DFT results

compound, space group, method, remark, top zone-centre optical mode [cm-1]
AgInSeTe, R3m, PET-OMat-S (machine-learned potential), without LO-TO splitting, 214